Simulation summary

* monoclinic Cu4Cs4TeSe3 (space group Cm): MS-B86bl (remark: doubtful: it includes the strain energy of another functional's geometry) energy relative to the composition-weighted average of CsCuSe and CsCuTe in their Cmcm forms 3.943 meV per atom